Simulation summary

- Be2I3Cl in Cm: r2SCAN+rVV10 shifted to the HSE06 gap refractive index at 589 nm at 42° to the c axis 1.89, principal refractive index at 589 nm (16° from a) 1.95, refractive index at 589 nm for light polarized along b 1.97
- BiInF6 in R-3: r2SCAN shifted to the HSE06 gap real part of the refractive index at 589 nm with the electric field perpendicular to c 1.59, real part of the refractive index for E ∥ c at 589 nm 1.61
- Fe2CoRbBr8 in P1, #1: r2SCAN+U+rVV10 shifted to the HSE06 gap refractive index at 589 nm at 24° to the c axis 2.06, refractive index at 589 nm in a direction 53° from the b axis 2.08, principal refractive index at 589 nm (44° from a) 2.12
- Rb2GeF6 in P-3m1: r2SCAN shifted to the HSE06 gap real part of the refractive index at 589 nm with the electric field perpendicular to c 1.45, real part of the refractive index for E ∥ c at 589 nm 1.44; vs measured: Rb2GeF6 (phase not stated): refractive index 1.3898 (at 589 nm, least principal value)
- ScAsO4·H2O in P-1, #2: r2SCAN shifted to the HSE06 gap refractive index at 589 nm in a direction 35° from the b axis 1.71, refractive index at 589 nm at 17° to the c axis 1.72, refractive index at 589 nm in a direction 55° from the b axis 1.74
- BiInTeS2 in P21/m: r2SCAN+rVV10 shifted to the HSE06 gap refractive index at 589 nm at 28° to the c axis 4.02, refractive index at 589 nm for light polarized along b 4.29, principal refractive index at 589 nm (22° from a) 4.87
- Cd2Ag3Cl8 in C2/m, #12: r2SCAN+rVV10 shifted to the HSE06 gap principal refractive index at 589 nm (42° from a) 1.94, refractive index at 589 nm for light polarized along b 2.11, refractive index at 589 nm at 45° to the c axis 2.37
- PaLaCa2O6 in R3, #146: r2SCAN shifted to the HSE06 gap real part of the refractive index at 589 nm with the electric field perpendicular to c 1.94, real part of the refractive index for E ∥ c at 589 nm 1.92
- TmDy2K3O6 in C2/m, #12: r2SCAN shifted to the HSE06 gap refractive index at 589 nm normal to the ab plane 1.78, index of refraction along a at a wavelength of 589 nm 1.86, refractive index at 589 nm for light polarized along b 1.86
- NbZnO3F in C2/m, #12: r2SCAN shifted to the HSE06 gap n(589 nm) for E ⊥ bc 1.88, refractive index at 589 nm for light polarized along b 1.88, real part of the refractive index for E ∥ c at 589 nm 2.03
- Sc2CaTe4 in P2/m, #10: r2SCAN+rVV10 shifted to the HSE06 gap index of refraction at 589 nm almost perpendicular to the ab-plane 3.30, refractive index at 589 nm for light polarized along b 3.94, principal refractive index at 589 nm (6° from a) 4.28
- ordered Rb0.5Na0.5PbAs in P3m1, #156: r2SCAN+rVV10 shifted to the HSE06 gap real part of the refractive index at 589 nm with the electric field perpendicular to c 4.50, real part of the refractive index for E ∥ c at 589 nm 3.47
- C14H10CdN6O6 in C2/c, #15: r2SCAN+rVV10 shifted to the HSE06 gap refractive index at 589 nm for light polarized along b 1.72, refractive index at 589 nm at 4° to the c axis 1.77, RI at 589 nm (almost normal to the bc plane) 2.19
- KZnPS4 in P21/m: r2SCAN+rVV10 shifted to the HSE06 gap refractive index at 589 nm for light polarized along b 2.08, refractive index at 589 nm normal to the ab plane 2.09, index of refraction along a at a wavelength of 589 nm 2.26
- UOBr3 in P42/mnm: r2SCAN+rVV10 shifted to the HSE06 gap real part of the refractive index at 589 nm with the electric field perpendicular to c 2.21, real part of the refractive index for E ∥ c at 589 nm 1.99
- Cu2KBr2Cl in Cmcm, #63: r2SCAN+rVV10 shifted to the HSE06 gap index of refraction along a at a wavelength of 589 nm 1.88, refractive index at 589 nm for light polarized along b 1.89, real part of the refractive index for E ∥ c at 589 nm 1.90
- C4H4CdCl2N6 in C2/c, #15: r2SCAN+rVV10 shifted to the HSE06 gap refractive index at 589 nm at 23° to the c axis 1.70, refractive index at 589 nm for light polarized along b 1.78, principal refractive index at 589 nm (39° from a) 1.79
- CsAtCl6 in R-3m, #166: r2SCAN+rVV10 shifted to the HSE06 gap real part of the refractive index at 589 nm with the electric field perpendicular to c 2.22, real part of the refractive index for E ∥ c at 589 nm 2.31
- K2LiN3H6 in P4_2/m, #84: r2SCAN shifted to the HSE06 gap real part of the refractive index at 589 nm with the electric field perpendicular to c 1.61, real part of the refractive index for E ∥ c at 589 nm 1.59
- BaNb2O11P2 in R-3m, #166: r2SCAN shifted to the HSE06 gap real part of the refractive index at 589 nm with the electric field perpendicular to c 1.97, real part of the refractive index for E ∥ c at 589 nm 1.92
- RaCuCmS3 in Cmcm, #63: r2SCAN+rVV10 shifted to the HSE06 gap index of refraction along a at a wavelength of 589 nm 2.66, refractive index at 589 nm for light polarized along b 2.54, real part of the refractive index for E ∥ c at 589 nm 2.68
- Mg2ZnCrN4 in I-42m: r2SCAN shifted to the HSE06 gap real part of the refractive index at 589 nm with the electric field perpendicular to c 2.92, real part of the refractive index for E ∥ c at 589 nm 2.61
- CsKU2O7 in P4/mmm: r2SCAN shifted to the HSE06 gap with spin–orbit coupling real part of the refractive index at 589 nm with the electric field perpendicular to c 2.06, real part of the refractive index for E ∥ c at 589 nm 2.03
- Rh3PtAg3O8 in C2/m, #12: r2SCAN shifted to the HSE06 gap index of refraction at 589 nm almost perpendicular to the ab-plane 2.84, refractive index at 589 nm for light polarized along b 2.94, principal refractive index at 589 nm (3° from a) 3.03